Relaxed structures from a DFT study of Be on Zr's site in HfZrO4 (P21)

They can include metastable forms and reference structures, such as a clean host or a free molecule. Learned potentials proposed many of the starting structures, and made any amorphous part.

A periodic cell (BeHf16O64Zr15, charge -2), relaxed in r2SCAN with forces of up to 0.23 eV/Å left:
96
Lattice="-0.0046 0 10.5321 10.0993 0 5.2652 -0.0023 10.1551 5.266" pbc="T T T"
O 2.231 0.844 1.904
O 2.919 3.157 3.268
O 5.229 1.258 3.844
O 0.191 6.399 3.861
O 0.133 1.238 3.994
O 0.027 3.935 4.192
O 7.862 0.734 4.545
O 2.87 0.687 4.582
O 2.846 5.793 4.571
Hf 3.831 2.521 5.061
Hf 6.219 0.002 5.446
Hf 1.126 0.054 5.418
Hf 1.137 5.08 5.423
O 7.178 3.229 5.935
O 2.175 3.269 5.945
O 2.214 8.401 5.992
O 9.797 1.203 6.432
O 4.821 1.262 6.449
O 4.849 6.344 6.459
O 4.833 3.808 6.669
O 2.134 0.713 7.187
O 7.178 0.69 7.196
O 2.147 5.789 7.193
O 7.198 5.755 7.194
Zr 6.22 2.533 7.712
Zr 1.169 7.614 7.745
Zr 6.251 7.594 7.745
Zr 1.167 2.563 7.75
Zr 8.974 0.088 8.075
Zr 8.963 5.03 8.062
Zr 3.848 5.087 8.067
Zr 3.866 10.147 8.07
O 2.896 3.247 8.612
O 7.902 3.233 8.597
O 2.887 8.314 8.608
O 7.947 8.338 8.599
O 5.197 1.264 9.108
O 0.16 6.341 9.14
O 5.204 6.343 9.122
O 0.181 1.298 9.162
O 0.233 3.808 9.312
O 5.249 3.813 9.329
O 0.21 8.873 9.322
O 5.241 8.868 9.353
O 2.827 0.751 9.815
O 7.833 0.756 9.813
O 2.824 5.801 9.841
O 7.861 5.881 9.823
Hf 3.896 2.535 10.329
Hf 8.948 2.538 10.345
Hf 3.851 7.605 10.373
Hf 8.925 7.635 10.355
Hf 6.234 5.083 10.698
Hf 1.139 0.064 10.751
Hf 1.131 5.041 10.766
O 7.257 3.3 11.244
O 2.191 8.365 11.233
O 7.246 8.355 11.234
O 2.228 3.254 11.283
O 4.864 1.273 11.711
O 4.85 6.34 11.724
O 9.885 6.357 11.729
O 9.868 1.309 11.803
O 4.877 3.807 11.928
O 9.926 3.825 11.987
O 4.859 8.873 11.954
O 9.935 8.882 11.956
O 7.197 0.708 12.446
O 2.151 5.804 12.464
O 7.202 5.788 12.463
Be 2.166 2.432 12.657
Zr 6.242 2.547 12.998
Zr 6.24 7.626 13.012
Zr 1.155 7.665 12.986
Zr 3.84 5.06 13.32
Zr 8.911 5.079 13.344
Zr 3.832 10.154 13.32
Zr 8.907 0.047 13.358
O 7.937 3.256 13.894
O 2.88 8.311 13.884
O 7.937 8.336 13.879
O 5.211 6.34 14.383
O 5.221 3.804 14.595
O 0.191 8.934 14.608
O 5.224 8.88 14.614
O 7.876 5.828 15.107
Hf 3.856 7.609 15.635
Hf 8.921 7.629 15.619
Hf 8.954 2.563 15.685
Hf 6.207 5.059 15.974
Hf 6.217 10.145 15.964
O 7.238 8.344 16.499
O 9.924 6.414 17.008
O 9.738 3.922 17.051
O 4.869 8.871 17.224
O 9.891 8.934 17.184

A periodic cell (BeHf16O64Zr15), relaxed in r2SCAN with forces of up to 0.35 eV/Å left:
96
Lattice="-0.0046 0 10.5321 10.0993 0 5.2652 -0.0023 10.1551 5.266" pbc="T T T"
O 2.125 0.089 1.965
Be 0.64 2.42 2.361
O 0.187 1.486 3.735
O 5.295 1.274 3.939
O 0.2 6.433 3.865
O 0.05 3.984 4.224
O 2.871 0.813 4.526
O 2.856 5.735 4.495
O 7.961 0.737 4.593
Hf 3.937 2.438 5.272
Hf 1.198 0.086 5.391
Hf 1.167 5.143 5.45
O 2.113 8.125 5.827
O 2.222 3.295 5.891
O 7.202 3.251 5.943
O 4.904 1.223 6.534
O 10.048 1.35 6.482
O 4.849 6.298 6.454
O 4.867 3.771 6.746
O 7.27 0.732 7.179
O 2.226 0.776 7.163
O 7.191 5.747 7.18
O 2.148 5.768 7.232
Zr 1.197 2.579 7.744
Zr 6.252 7.579 7.748
Zr 1.22 7.714 7.695
Zr 6.278 2.546 7.774
Zr 8.995 0.091 8.056
Zr 3.843 5.095 8.116
Zr 8.967 5.091 8.092
Zr 3.882 10.092 8.086
O 7.931 3.27 8.623
O 2.968 8.181 8.623
O 7.94 8.365 8.606
O 2.87 3.251 8.718
O 0.185 1.334 9.105
O 5.262 1.256 9.163
O 5.228 6.334 9.15
O 0.201 6.425 9.156
O 0.228 8.989 9.307
O 5.268 3.797 9.368
O 0.186 3.857 9.382
O 5.249 8.875 9.359
O 7.934 0.737 9.841
O 7.876 5.881 9.82
O 2.868 0.743 9.866
O 2.846 5.777 9.891
Hf 3.972 2.504 10.377
Hf 8.95 2.588 10.373
Hf 3.872 7.6 10.397
Hf 8.948 7.653 10.353
Hf 1.111 5.132 10.749
Hf 6.264 5.083 10.71
Hf 6.277 10.134 10.707
O 7.244 8.335 11.233
O 2.218 8.457 11.213
O 2.286 3.348 11.327
O 7.252 3.291 11.258
O 9.947 1.31 11.704
O 4.847 1.229 11.773
O 4.865 6.329 11.751
O 9.881 6.385 11.76
O 9.861 8.924 11.882
O 4.858 3.779 11.971
O 9.938 3.833 12.024
O 4.894 8.877 11.964
O 2.163 5.897 12.422
O 7.218 0.738 12.466
O 7.217 5.788 12.467
O 2.192 3.079 12.802
Zr 6.232 2.535 13.039
Zr 6.28 7.632 13.023
Zr 1.171 7.692 12.989
Zr 3.852 5.141 13.248
Zr 8.937 0.04 13.327
Zr 8.935 5.136 13.362
Zr 3.878 10.131 13.362
O 7.873 3.317 13.941
O 2.913 8.322 13.86
O 7.971 8.362 13.881
O 5.23 6.319 14.37
O 4.948 3.777 14.601
O 0.203 8.947 14.559
O 5.262 8.868 14.619
O 7.881 5.866 15.116
Hf 3.885 7.556 15.617
Hf 8.944 7.682 15.614
Hf 8.954 2.567 15.665
Hf 6.217 5.045 15.972
Hf 1.197 10.135 15.987
Hf 6.258 10.131 15.985
O 7.265 8.363 16.52
O 9.881 6.397 17.021
O 9.886 3.799 17.237
O 4.868 8.829 17.2
O 9.925 8.943 17.165

A periodic cell (BeHf16O64Zr15, charge +2), relaxed in r2SCAN with forces of up to 0.24 eV/Å left:
96
Lattice="-0.0046 0 10.5321 10.0993 0 5.2652 -0.0023 10.1551 5.266" pbc="T T T"
Be 0.595 2.473 2.344
O 0.167 1.471 3.702
O 0.206 6.436 3.888
O 5.321 1.262 3.964
O 0.057 3.97 4.215
O 2.828 0.818 4.379
O 2.84 5.856 4.53
O 7.993 0.712 4.601
Hf 3.915 2.423 5.272
Hf 1.202 0.084 5.397
Hf 1.161 5.135 5.446
O 2.225 3.325 5.881
O 7.187 3.233 5.96
O 2.277 8.56 6.027
O 4.898 1.216 6.533
O 10.081 1.354 6.465
O 4.886 6.288 6.452
O 4.851 3.762 6.747
O 2.231 9.75 6.935
O 2.265 0.829 7.099
O 7.275 0.747 7.191
O 7.205 5.729 7.179
O 2.188 5.885 7.184
Zr 1.198 2.597 7.722
Zr 6.252 2.552 7.798
Zr 6.294 7.531 7.755
Zr 1.161 7.682 7.797
Zr 8.984 0.077 8.052
Zr 3.836 5.107 8.111
Zr 8.974 5.086 8.111
Zr 4.036 10.046 8.168
O 7.906 3.288 8.638
O 7.95 8.356 8.601
O 2.84 3.303 8.712
O 2.97 8.197 8.67
O 0.142 1.338 9.046
O 5.225 1.244 9.178
O 5.22 6.33 9.156
O 0.195 6.407 9.168
O 0.245 8.979 9.311
O 0.162 3.847 9.396
O 5.247 3.791 9.373
O 5.277 8.878 9.369
O 7.923 0.734 9.839
O 2.791 0.804 9.83
O 7.87 5.889 9.825
O 2.826 5.787 9.896
Hf 3.94 2.51 10.375
Hf 8.943 2.581 10.352
Hf 3.867 7.58 10.415
Hf 8.936 7.644 10.361
Hf 1.039 0.101 10.528
Hf 6.258 5.069 10.709
Hf 6.309 10.147 10.745
Hf 1.111 5.102 10.765
O 7.253 8.346 11.245
O 2.247 3.316 11.315
O 7.244 3.28 11.271
O 2.247 8.472 11.268
O 9.947 1.305 11.678
O 4.797 1.217 11.803
O 4.865 6.319 11.771
O 9.913 6.406 11.769
O 9.899 8.932 11.854
O 4.833 3.785 11.972
O 9.941 3.843 12.027
O 4.897 8.866 11.983
O 2.163 5.868 12.449
O 7.183 0.751 12.47
O 7.218 5.786 12.463
O 2.192 2.942 12.766
Zr 6.206 2.559 13.028
Zr 6.307 7.629 13.011
Zr 1.18 7.672 12.986
Zr 8.89 0.023 13.268
Zr 3.857 5.153 13.269
Zr 8.917 5.122 13.367
Zr 3.867 10.127 13.359
O 8.003 8.346 13.876
O 7.838 3.331 13.962
O 2.873 8.354 13.97
O 5.245 6.327 14.387
O 0.189 8.939 14.531
O 4.91 3.771 14.607
O 5.293 8.864 14.615
O 7.88 5.86 15.126
Hf 4.018 7.556 15.604
Hf 8.933 7.665 15.633
Hf 8.914 2.578 15.664
Hf 6.229 5.012 15.98
Hf 6.257 10.147 15.989
O 7.281 8.383 16.528
O 9.893 6.383 17.03
O 4.907 8.808 17.216
O 9.939 8.934 17.159
O 9.883 3.775 17.268

A periodic cell (BeHf16O64Zr15, charge +4), relaxed in r2SCAN with forces of up to 0.56 eV/Å left:
96
Lattice="-0.0046 0 10.5321 10.0993 0 5.2652 -0.0023 10.1551 5.266" pbc="T T T"
O 2.115 0.83 1.97
Zr 3.847 0.018 2.75
O 0.406 3.615 2.761
Be 1.487 2.092 2.886
O 2.788 3.068 3.338
O 5.219 1.259 3.833
O 0.316 1.322 3.869
O 0.17 6.344 3.869
O 0.123 3.824 4.173
O 7.825 0.69 4.451
O 2.807 5.835 4.505
O 2.875 0.697 4.577
Hf 3.888 2.513 5.08
Hf 1.197 5.165 5.501
O 2.239 3.349 5.965
O 7.39 3.397 6.019
O 2.219 8.463 5.983
O 9.819 1.347 6.404
O 4.839 6.354 6.431
O 4.859 1.268 6.454
O 4.899 3.796 6.65
O 2.178 0.767 7.148
O 7.233 0.756 7.123
O 2.195 5.871 7.149
O 7.174 5.824 7.154
Zr 1.141 2.509 7.738
Zr 6.226 2.533 7.72
Zr 6.205 7.638 7.713
Zr 1.154 7.68 7.739
Zr 3.86 0.007 8.045
Zr 8.988 0.122 8.023
Zr 3.909 5.11 8.02
Zr 8.813 5.133 8.102
O 2.801 3.337 8.61
O 7.958 3.254 8.609
O 7.939 8.288 8.593
O 2.873 8.367 8.604
O 0.13 1.254 9.062
O 5.22 1.268 9.102
O 0.183 6.356 9.104
O 5.239 6.353 9.109
O 5.222 3.814 9.306
O 0.178 8.907 9.307
O 5.246 8.888 9.304
O 0.067 3.811 9.515
O 2.85 5.903 9.742
O 7.907 0.746 9.775
O 2.792 0.816 9.795
O 7.875 5.844 9.809
Hf 8.892 2.446 10.392
Hf 3.877 2.547 10.355
Hf 3.9 7.642 10.351
Hf 8.948 7.644 10.359
Hf 1.26 5.133 10.623
Hf 1.127 0.103 10.719
Hf 6.196 5.089 10.686
Hf 1.167 10.14 10.676
Hf 6.184 10.132 10.696
O 2.21 3.407 11.131
O 7.237 3.289 11.189
O 2.217 8.367 11.234
O 7.256 8.366 11.233
O 9.895 1.216 11.718
O 4.834 1.261 11.693
O 4.839 6.337 11.711
O 9.897 6.385 11.745
O 4.839 3.792 11.918
O 9.935 3.803 11.941
O 4.863 8.881 11.93
O 9.905 8.945 11.924
O 7.218 0.731 12.376
O 7.211 5.791 12.42
O 2.203 5.854 12.379
Zr 6.185 2.518 12.966
Zr 1.173 7.593 13.018
Zr 6.223 7.604 13.007
Zr 3.826 5.044 13.3
Zr 8.891 5.08 13.336
O 7.877 3.253 13.818
O 2.845 8.363 13.884
O 7.922 8.377 13.876
O 5.182 6.331 14.361
O 5.197 3.796 14.584
O 0.186 8.912 14.607
O 5.225 8.878 14.581
O 7.836 5.879 15.031
Hf 8.802 2.396 15.527
Hf 3.862 7.632 15.607
Hf 8.928 7.593 15.598
Hf 6.199 5.089 15.933
Hf 6.21 10.152 15.927
O 7.275 8.391 16.492
O 9.855 6.145 16.975
O 9.92 8.79 17.177
O 4.859 8.893 17.166
Zr 8.899 10.096 18.522

A periodic cell (BeHf16O64Zr15, charge -1, atomic moments summing to 0.9 μB), relaxed in r2SCAN with forces of up to 0.23 eV/Å left:
96
Lattice="-0.0046 0 10.5321 10.0993 0 5.2652 -0.0023 10.1551 5.266" pbc="T T T"
O 2.142 0.282 1.909
Be 0.862 2.924 3.047
O 2.519 3.272 3.223
O 0.233 1.47 3.767
O 0.188 6.383 3.845
O 5.227 1.268 3.851
O 0.111 3.896 4.191
O 2.875 0.723 4.547
O 7.856 0.776 4.504
O 2.853 5.755 4.523
Hf 3.864 2.474 5.106
Hf 1.178 0.061 5.381
Hf 1.175 5.127 5.459
O 2.206 3.28 5.909
O 2.129 8.157 5.861
O 7.296 3.318 5.978
O 9.844 1.156 6.353
O 4.853 1.266 6.449
O 4.845 6.319 6.438
O 4.875 3.788 6.697
O 2.172 0.746 7.161
O 7.223 0.73 7.153
O 2.151 5.749 7.209
O 7.188 5.771 7.176
Zr 6.252 2.544 7.732
Zr 6.233 7.6 7.723
Zr 1.2 7.65 7.71
Zr 1.186 2.55 7.754
Zr 9.014 0.109 8.005
Zr 8.933 5.073 8.043
Zr 3.85 10.105 8.036
Zr 3.857 0.003 8.059
Zr 3.859 5.087 8.086
O 2.877 3.255 8.643
O 7.919 3.258 8.617
O 2.941 8.221 8.588
O 7.93 8.338 8.592
O 5.255 1.246 9.108
O 0.161 1.301 9.08
O 5.233 6.332 9.119
O 0.172 6.394 9.126
O 5.242 8.872 9.331
O 0.206 8.975 9.29
O 0.188 3.825 9.45
O 5.25 3.798 9.361
O 7.932 0.743 9.803
O 2.833 0.788 9.824
O 2.825 5.825 9.837
O 7.897 5.832 9.817
Hf 3.933 2.517 10.379
Hf 8.919 2.54 10.37
Hf 3.858 7.601 10.369
Hf 8.927 7.617 10.355
Hf 6.251 5.073 10.711
Hf 6.227 10.142 10.687
Hf 1.183 5.064 10.795
O 2.193 8.423 11.203
O 7.238 8.351 11.21
O 7.281 3.29 11.252
O 2.477 3.524 11.305
O 4.861 1.237 11.72
O 9.915 1.286 11.704
O 4.855 6.319 11.704
O 9.888 6.341 11.733
O 9.888 8.843 11.916
O 4.869 8.879 11.944
O 4.964 3.777 11.999
O 9.948 3.813 12.024
O 0.013 3.736 12.165
O 7.22 0.713 12.409
O 7.234 5.804 12.446
O 2.174 5.949 12.442
Zr 6.272 2.518 13.037
Zr 6.25 7.617 13.004
Zr 1.149 7.688 12.983
Zr 3.783 5.03 13.241
Zr 8.911 0.017 13.317
Zr 8.922 5.104 13.359
O 7.92 3.293 13.918
O 2.864 8.373 13.866
O 7.94 8.366 13.861
O 5.195 6.313 14.34
O 5.101 3.779 14.613
O 0.163 8.918 14.572
O 5.237 8.867 14.586
O 7.855 5.866 15.088
Hf 3.867 7.564 15.586
Hf 8.926 7.656 15.582
Hf 8.968 2.511 15.69
Hf 6.197 5.057 15.949
Hf 6.241 10.131 15.938
Hf 1.18 10.131 15.991
O 7.249 8.354 16.488
O 9.861 6.341 16.994
O 4.86 8.846 17.167
O 9.897 8.911 17.153

A periodic cell (BeHf16O64Zr15, charge +1, atomic moments summing to 0.9 μB), relaxed in r2SCAN with forces of up to 0.36 eV/Å left:
96
Lattice="-0.0046 0 10.5321 10.0993 0 5.2652 -0.0023 10.1551 5.266" pbc="T T T"
O 2.148 0.233 1.93
Be 0.511 2.375 2.312
O 0.145 1.472 3.702
O 5.292 1.288 3.932
O 0.204 6.422 3.876
O 0.06 3.968 4.223
O 2.861 0.833 4.501
O 2.861 5.792 4.525
O 7.955 0.734 4.577
Hf 3.933 2.454 5.267
Hf 1.208 0.065 5.396
Hf 1.172 5.124 5.452
O 2.227 3.306 5.892
O 7.197 3.252 5.943
O 2.179 8.287 5.916
O 4.898 1.237 6.526
O 9.982 1.309 6.452
O 4.86 6.317 6.467
O 4.866 3.783 6.74
O 7.252 0.732 7.19
O 2.232 0.778 7.15
O 2.161 5.802 7.223
O 7.201 5.75 7.189
Zr 1.198 2.571 7.741
Zr 1.197 7.678 7.731
Zr 6.273 2.556 7.773
Zr 6.268 7.58 7.757
Zr 8.968 0.064 8.057
Zr 3.846 5.102 8.111
Zr 8.974 5.079 8.104
Zr 3.944 10.123 8.105
O 7.926 3.277 8.626
O 2.941 8.26 8.628
O 7.951 8.363 8.612
O 2.865 3.273 8.713
O 0.178 1.317 9.088
O 5.255 1.265 9.161
O 5.217 6.346 9.153
O 0.204 6.399 9.169
O 0.231 8.974 9.315
O 0.179 3.841 9.391
O 5.271 3.809 9.358
O 5.261 8.889 9.36
O 7.926 0.735 9.841
O 2.856 0.758 9.839
O 7.875 5.885 9.824
O 2.839 5.786 9.901
Hf 3.988 2.504 10.346
Hf 8.95 2.579 10.363
Hf 3.875 7.616 10.385
Hf 8.953 7.646 10.36
Hf 1.163 0.01 10.666
Hf 6.262 5.093 10.71
Hf 6.285 10.144 10.717
Hf 1.111 5.111 10.753
O 2.227 8.434 11.235
O 7.265 8.356 11.244
O 2.226 3.22 11.296
O 7.239 3.299 11.253
O 9.956 1.296 11.682
O 4.854 1.247 11.771
O 4.873 6.362 11.762
O 9.895 6.378 11.76
O 9.9 8.91 11.897
O 4.813 3.804 11.965
O 9.939 3.821 12.03
O 4.898 8.887 11.959
O 7.222 0.758 12.464
O 2.159 5.799 12.463
O 7.209 5.792 12.474
O 2.141 2.751 12.67
Zr 6.224 2.56 13.018
Zr 1.186 7.66 13
Zr 6.291 7.656 13.018
Zr 8.929 0.027 13.307
Zr 3.914 5.217 13.286
Zr 8.928 5.125 13.362
Zr 3.878 10.133 13.354
O 7.867 3.318 13.933
O 2.922 8.308 13.873
O 7.982 8.345 13.892
O 5.269 6.356 14.403
O 4.937 3.799 14.59
O 0.213 8.929 14.56
O 5.264 8.886 14.625
O 7.897 5.846 15.131
Hf 8.927 2.56 15.647
Hf 3.91 7.594 15.647
Hf 8.947 7.663 15.631
Hf 6.226 5.057 15.991
Hf 6.268 10.138 15.99
O 7.276 8.37 16.527
O 9.898 6.371 17.025
O 4.891 8.849 17.22
O 9.939 8.919 17.177
O 9.895 3.758 17.263

A periodic cell (BeHf16O64Zr15, charge +3, atomic moments summing to 0.8 μB), relaxed in r2SCAN with forces of up to 0.48 eV/Å left:
96
Lattice="-0.0046 0 10.5321 10.0993 0 5.2652 -0.0023 10.1551 5.266" pbc="T T T"
Be 0.382 2.439 2.331
O 0.111 1.48 3.655
O 0.207 6.431 3.905
O 5.309 1.277 3.958
O 0.083 3.957 4.202
O 2.808 0.844 4.364
O 2.856 5.887 4.547
O 7.978 0.718 4.583
Hf 3.919 2.438 5.274
Hf 1.217 0.056 5.412
Hf 6.305 0.006 5.472
Hf 1.168 5.14 5.451
O 7.181 3.239 5.944
O 2.23 3.338 5.886
O 2.278 8.587 6.038
O 10.007 1.335 6.432
O 4.895 1.231 6.534
O 4.886 6.304 6.471
O 4.854 3.776 6.738
O 2.22 9.769 6.939
O 2.27 0.819 7.101
O 7.257 0.739 7.194
O 7.205 5.734 7.193
O 2.183 5.891 7.199
Zr 1.207 2.59 7.714
Zr 6.27 2.564 7.772
Zr 6.291 7.54 7.77
Zr 1.16 7.692 7.798
Zr 8.959 0.052 8.049
Zr 3.83 5.109 8.113
Zr 8.976 5.093 8.125
Zr 4.034 10.057 8.171
O 7.925 3.291 8.628
O 7.955 8.351 8.608
O 2.854 3.299 8.729
O 2.967 8.2 8.678
O 0.137 1.333 9.029
O 5.243 1.253 9.171
O 5.211 6.336 9.168
O 0.203 6.413 9.186
O 5.285 3.803 9.344
O 0.244 8.984 9.313
O 0.177 3.842 9.397
O 5.274 8.888 9.366
O 7.92 0.732 9.843
O 2.785 0.835 9.839
O 7.872 5.888 9.833
O 2.828 5.749 9.937
Hf 4.028 2.496 10.313
Hf 8.942 2.578 10.349
Hf 3.874 7.586 10.413
Hf 8.942 7.649 10.368
Hf 1.03 0.099 10.522
Hf 1.061 5.145 10.745
Hf 6.257 5.084 10.712
O 7.254 8.359 11.246
O 7.218 3.286 11.26
O 2.242 8.438 11.28
O 2.224 3.217 11.385
O 9.964 1.3 11.652
O 4.801 1.227 11.796
O 4.876 6.354 11.788
O 9.909 6.4 11.782
O 9.897 8.925 11.853
O 4.761 3.798 11.952
O 9.936 3.837 12.023
O 4.892 8.884 11.976
O 7.188 0.769 12.474
O 2.142 5.764 12.485
O 7.206 5.791 12.473
O 2.065 2.6 12.583
Zr 6.186 2.57 13.012
Zr 1.19 7.654 13.011
Zr 6.311 7.66 13.004
Zr 8.889 0.013 13.261
Zr 3.923 5.247 13.304
Zr 8.911 5.128 13.362
Zr 3.87 10.128 13.353
O 7.833 3.336 13.935
O 8.005 8.334 13.887
O 2.892 8.349 13.965
O 5.285 6.37 14.427
O 0.201 8.931 14.528
O 4.888 3.793 14.583
O 5.295 8.889 14.619
O 7.906 5.847 15.141
Hf 8.888 2.575 15.619
Hf 4.028 7.59 15.633
Hf 8.931 7.675 15.644
Hf 6.24 5.038 16.001
Hf 6.275 10.147 16.003
O 7.287 8.39 16.542
O 9.89 6.39 17.046
O 4.912 8.82 17.226
O 9.952 8.922 17.172
O 9.879 3.77 17.261

A periodic cell (BeHf16O64Zr15, charge -2), relaxed in r2SCAN with forces of up to 0.14 eV/Å left:
96
Lattice="-0.0046 0 10.5321 10.0993 0 5.2652 -0.0023 10.1551 5.266" pbc="T T T"
O 2.15 0.684 2.018
Be 1.802 1.673 3.277
O 2.743 3.033 3.386
O 0.299 1.333 3.912
O 5.199 1.25 3.878
O 0.161 6.422 3.859
O 0.006 3.965 4.205
O 2.74 0.8 4.507
O 7.826 0.772 4.544
O 2.807 5.746 4.499
Hf 3.854 2.546 5.134
Hf 1.13 5.092 5.434
Hf 1.1 0.028 5.493
O 7.166 3.237 5.935
O 2.181 3.298 5.999
O 2.207 8.359 5.974
O 9.776 1.19 6.431
O 4.827 6.328 6.447
O 4.8 1.248 6.475
O 4.831 3.808 6.689
O 2.145 0.727 7.209
O 7.174 0.702 7.212
O 2.152 5.812 7.171
O 7.183 5.751 7.173
Zr 6.217 2.548 7.729
Zr 6.258 7.572 7.744
Zr 1.174 2.576 7.778
Zr 1.199 7.627 7.759
Zr 8.955 5.049 8.046
Zr 3.924 10.114 8.029
Zr 3.843 0.013 8.106
Zr 8.958 0.077 8.056
Zr 3.832 5.097 8.081
O 7.901 3.231 8.6
O 2.893 3.259 8.648
O 2.889 8.353 8.611
O 7.923 8.359 8.61
O 5.238 1.256 9.139
O 5.19 6.344 9.101
O 0.132 6.376 9.126
O 0.163 1.314 9.173
O 0.251 3.825 9.337
O 5.235 3.816 9.364
O 0.17 8.921 9.352
O 5.22 8.877 9.373
O 7.937 0.739 9.836
O 2.757 5.93 9.764
O 7.839 5.894 9.802
O 2.802 0.826 9.883
Hf 3.88 2.577 10.413
Hf 8.944 2.569 10.361
Hf 3.837 7.609 10.385
Hf 8.901 7.631 10.375
Hf 6.236 5.085 10.71
Hf 6.211 10.147 10.736
Hf 1.145 0.05 10.79
Hf 1.128 5.112 10.76
O 2.183 8.43 11.242
O 7.232 8.372 11.239
O 7.299 3.3 11.26
O 2.534 3.714 11.335
O 4.854 1.247 11.73
O 4.846 6.319 11.665
O 9.877 6.358 11.73
O 9.87 1.317 11.789
O 4.987 3.764 11.986
O 9.93 3.828 12.009
O 4.839 8.874 11.99
O 9.93 8.87 11.989
O 7.195 0.704 12.441
O 7.22 5.803 12.447
O 2.112 5.956 12.45
Zr 6.18 7.575 13.033
Zr 1.121 7.707 13.019
Zr 6.273 2.518 13.052
Zr 3.563 4.76 13.175
Zr 8.909 5.101 13.338
Zr 8.893 0.06 13.392
O 7.936 3.285 13.918
O 2.833 8.381 13.91
O 7.892 8.356 13.871
O 5.187 6.313 14.369
O 5.139 3.784 14.602
O 5.194 8.873 14.634
O 0.149 8.955 14.65
O 7.853 5.843 15.095
Hf 3.835 7.534 15.578
Hf 8.889 7.642 15.604
Hf 8.959 2.587 15.706
Hf 6.168 5.068 15.93
Hf 6.23 10.144 15.953
O 7.234 8.351 16.498
O 9.875 6.447 17.015
O 9.773 3.933 17.059
O 4.899 8.857 17.223
O 9.868 8.955 17.219

A periodic cell (BeHf16O64Zr15, charge -2), relaxed in r2SCAN with forces of up to 0.16 eV/Å left:
96
Lattice="-0.0046 0 10.5321 10.0993 0 5.2652 -0.0023 10.1551 5.266" pbc="T T T"
O 2.162 0.694 1.996
Be 1.817 1.7 3.247
O 2.801 3.061 3.351
O 0.179 6.419 3.845
O 5.216 1.246 3.861
O 0.318 1.341 3.893
O 0.02 3.96 4.178
O 2.755 0.81 4.478
O 7.845 0.76 4.529
O 2.819 5.756 4.509
Hf 3.869 2.552 5.108
Hf 1.134 5.09 5.415
Hf 1.117 0.032 5.471
O 7.177 3.233 5.921
O 2.184 3.293 5.969
O 2.217 8.366 5.959
O 9.786 1.2 6.417
O 4.847 6.332 6.424
O 4.812 1.246 6.454
O 4.843 3.809 6.667
O 2.156 0.721 7.187
O 7.185 0.696 7.192
O 7.195 5.749 7.158
O 2.158 5.809 7.158
Zr 6.223 2.542 7.714
Zr 1.203 7.626 7.74
Zr 6.267 7.574 7.726
Zr 1.185 2.578 7.753
Zr 8.972 0.085 8.038
Zr 8.968 5.048 8.028
Zr 3.931 10.12 8.012
Zr 3.855 0.007 8.084
Zr 3.842 5.091 8.062
O 2.918 3.241 8.596
O 7.911 3.226 8.581
O 2.899 8.351 8.592
O 7.938 8.353 8.59
O 5.251 1.244 9.117
O 5.206 6.341 9.086
O 0.136 6.381 9.106
O 0.178 1.315 9.156
O 0.256 3.831 9.301
O 5.242 3.813 9.344
O 0.185 8.925 9.331
O 5.233 8.874 9.35
O 2.775 5.92 9.748
O 7.951 0.739 9.818
O 7.854 5.887 9.788
O 2.819 0.803 9.859
Hf 8.955 2.571 10.34
Hf 3.877 2.566 10.393
Hf 3.849 7.604 10.363
Hf 8.912 7.631 10.354
Hf 1.148 5.089 10.746
Hf 6.24 5.082 10.687
Hf 6.221 10.146 10.715
Hf 1.152 0.057 10.772
O 7.3 3.297 11.238
O 2.477 3.642 11.248
O 2.198 8.425 11.221
O 7.238 8.36 11.22
O 4.868 1.247 11.713
O 4.84 6.309 11.658
O 9.886 6.36 11.713
O 9.883 1.316 11.769
O 4.978 3.771 11.967
O 9.933 3.828 11.98
O 4.855 8.869 11.969
O 9.938 8.875 11.967
O 7.208 0.703 12.423
O 7.222 5.798 12.43
O 2.132 5.93 12.441
Zr 6.275 2.523 13.025
Zr 6.202 7.579 13.013
Zr 1.136 7.699 12.996
Zr 3.654 4.849 13.209
Zr 8.918 5.099 13.319
Zr 8.907 0.057 13.369
O 7.947 3.28 13.895
O 2.852 8.367 13.887
O 7.907 8.359 13.853
O 5.157 6.29 14.317
O 5.182 3.779 14.589
O 5.216 8.858 14.618
O 0.166 8.953 14.628
O 7.853 5.854 15.071
Hf 3.841 7.548 15.574
Hf 8.909 7.643 15.591
Hf 8.966 2.587 15.681
Hf 6.188 5.06 15.922
Hf 6.245 10.143 15.937
O 7.248 8.351 16.482
O 9.762 3.94 17.026
O 9.892 6.447 17.002
O 4.906 8.859 17.203
O 9.887 8.955 17.198
